{"formula": "Bi2MgO6", "sg": "P4_2/mnm, tetragonal", "xc": "HSE06 + SOC", "intrinsic thermopower at 600 K with a scattering rate proportional to the density of states [μV/K]": -926, "intrinsic thermopower at 900 K with a scattering rate proportional to the density of states [μV/K]": -618}
{"formula": "YSbS3", "sg": "P21/m", "xc": "r²SCAN + SOC", "remark": "The undoped crystal's own electrons and holes change the coefficient by 10 μV/K or more up to 10¹⁸ per cm³ at 900 K, and the second set's often at heavier doping and lower temperature too. Those values hang on the gap, and on giving electrons and holes the same relaxation time. r2SCAN usually makes a gap too narrow. HSE06 gives these bands a gap of 1.36 eV", "intrinsic thermopower at 600 K with a scattering rate proportional to the density of states [μV/K]": 302, "intrinsic thermopower at 900 K with a scattering rate proportional to the density of states [μV/K]": 26}
{"formula": "erlichmanite (OsS2)", "xc": "HSE06 + SOC", "intrinsic thermopower at 600 K with a scattering rate proportional to the density of states [μV/K]": -515, "intrinsic thermopower at 900 K with a scattering rate proportional to the density of states [μV/K]": -328}
{"formula": "Cu2BeGeTe4", "sg": "I-4", "xc": "r²SCAN + SOC", "remark": "The undoped crystal's own electrons and holes change the coefficient by 10 μV/K or more up to 10¹⁹ per cm³ at 300 K, up to 10²⁰ at 600 K and up to 10²⁰ at 900 K, and the second set's often at heavier doping and lower temperature too. Those values, of which some even have their sign reversed, hang on the gap, and on giving electrons and holes the same relaxation time. r2SCAN usually makes a gap too narrow. HSE06 gives these bands a gap of 0.52 eV", "intrinsic thermopower at 300 K with a scattering rate proportional to the density of states [μV/K]": -89, "intrinsic thermopower at 600 K with a scattering rate proportional to the density of states [μV/K]": -56, "intrinsic thermopower at 900 K with a scattering rate proportional to the density of states [μV/K]": -30}
{"formula": "SnWO4", "sg": "Pnna, orthorhombic", "xc": "r²SCAN + SOC", "remark": "The undoped crystal's own electrons and holes change the coefficient by 10 μV/K or more up to 10¹⁸ per cm³ at 900 K, and the second set's often at heavier doping and lower temperature too. Those values hang on the gap, and on giving electrons and holes the same relaxation time. r2SCAN usually makes a gap too narrow. HSE06 gives these bands a gap of 2.05 eV", "intrinsic thermopower at 900 K with a scattering rate proportional to the density of states [μV/K]": -595}
{"formula": "BiAs2S4", "sg": "P1, triclinic", "xc": "r²SCAN + SOC", "remark": "The undoped crystal's own electrons and holes change the coefficient by 10 μV/K or more up to 10¹⁸ per cm³ at 900 K, and the second set's often at heavier doping and lower temperature too. Those values hang on the gap, and on giving electrons and holes the same relaxation time. r2SCAN usually makes a gap too narrow. HSE06 gives these bands a gap of 1.36 eV", "intrinsic thermopower at 600 K with a scattering rate proportional to the density of states [μV/K]": -357, "intrinsic thermopower at 900 K with a scattering rate proportional to the density of states [μV/K]": -304}
{"formula": "Zn2GeSiP4", "sg": "I-4, tetragonal", "xc": "r²SCAN + SOC", "intrinsic thermopower at 900 K with a scattering rate proportional to the density of states [μV/K]": -235}
{"formula": "NbP", "sg": "I4_1md, tetragonal", "xc": "r²SCAN + SOC", "remark": "The undoped crystal's own electrons and holes change the coefficient by 10 μV/K or more up to 10²⁰ per cm³ at 300 K, up to 10²⁰ at 600 K and up to 10²¹ at 900 K, and the second set's often at heavier doping and lower temperature too. Those values, of which some even have their sign reversed, hang on the overlap, and on giving electrons and holes the same relaxation time. r2SCAN can close a real gap. HSE06 gives these bands no gap", "intrinsic thermopower at 300 K with a scattering rate proportional to the density of states [μV/K]": 9, "intrinsic thermopower at 600 K with a scattering rate proportional to the density of states [μV/K]": 9, "intrinsic thermopower at 900 K with a scattering rate proportional to the density of states [μV/K]": 6}